Calculated properties

Zn2Ga3AlO8 in R-3m, rhombohedral; PBEsol; Debye temperature derived from elastic moduli: 595.1 K